DFT results

Compound  Symmetry  Method  Result
ScMg  P4/nmm  DFT-r2SCAN  electrons per atom (filled shells, Sc 3d) 2.0; band centre from the Fermi level (filled shells, Sc 3d) -0.82 eV
Ba-Sn-Bi compound BaSn$_{2}$Bi$_{3}$  Pmmn, No. 59  r2SCAN+rVV10  electrons per atom (filled shells, Bi 6s) 1.9; band centre from the Fermi level (filled shells, Bi 6s) -10.81 eV; electrons per atom (filled shells, Bi 6p) 3.4; band centre from the Fermi level (filled shells, Bi 6p) -2.45 eV
Hf-Ni-Al compound HfNi$_{6}$Al  P4/mmm, No. 123  DFT-r2SCAN  states at the Fermi level per eV per atom of its element (Hf 5d) 0.11; states at the Fermi level per eV per atom of its element (Ni 3d) 0.62; states at the Fermi level per eV per atom of its element (Al 3p) 0.073
Au$_{7}$ZnIn$_{2}$Sb$_{2}$ (gold zinc indium antimonide)  I4/mmm, No. 139  DFT-r2SCAN  mean Bader charge (Au) -0.45 e; mean Bader charge (Zn) 0.68 e; mean Bader charge (In) 0.71 e; mean Bader charge (Sb) 0.52 e